Computed values

anatase-type TiO2 with Ti-site co-doping by 2 Ga and 1 W per 16 formula units, fully optimized lattice, most stable atomic arrangement found by DFT-PBEsol (remark: the same calculation in r2SCAN+rVV10 missed its lab check; these methods wrongly put other TiO2 phases below rutile) => energy relative to the rutile phase -21.3 meV per formula unit
anatase-type TiO2 with Ti-site co-doping by 1 Y and 1 V per 16 formula units, fully optimized lattice, most stable atomic arrangement found by DFT-PBEsol (remark: the same calculation in r2SCAN+rVV10 missed its lab check; the rutile cell can't hold a distortion that may lower it; these methods wrongly put other TiO2 phases below rutile) => energy relative to the rutile phase -50.2 meV per formula unit